First-principles data

Calculations on TiCoIr (space group Imma) with MACE-MPA-0 (machine-learned potential) (remark: doubtful: the cell and its end members may not have kept one structure) yield an energy of mixing from TiCo2 and TiIr2 in the Fd-3m structure of -115.5 meV/atom.